Calculated properties

reaction MoCp(CO)2(NO)* → Mo(cyclo[CCHCHCHCH])(CO)2(NO)* + H* on Mo(110) precovered with 4.6 NH per nm², slab cell with a surface area of 1.75 nm² | harmonic transition-state theory on RPBE//rev-vdW-DF2 (remark: the barrier may be far too high, as the path may not begin at the reactant's lowest pose; may be too fast, as any rise to the separated fragments isn't counted) | common logarithm of the reaction probability per surface collision from the gas phase at 300 °C, layer blocking not included 0.0
the reaction Ru(Me-amd)2(CO)2* → Ru(CH3NC(CH3)NCH2)(Me-amd)(CO)2* + H* on Ru(0001) precovered with 5.0 CH3 per nm², 1.59 nm² cell, Me-amd: N,N'-dimethylacetamidinate | harmonic transition-state theory on rev-vdW-DF2 (remark: this method missed its lab check on clean surfaces' barriers; any barrier to entering the layer is left out; may be too fast, as any rise to the separated fragments isn't counted) | common logarithm of the reaction probability per surface collision from the gas phase at 300 °C, layer blocking not included 0.0
decomposition of CH3OH* into CH3O* and H* over Rh(111) with MeCp preadsorbed at 1.9 × 10¹⁴ cm⁻², slab cell with a surface area of 1.57 nm² | harmonic transition-state theory on RPBE//rev-vdW-DF2 (remark: any barrier to entering the layer is left out) | common logarithm of the reaction probability per surface collision from the gas phase at 300 °C, layer blocking not included -11.1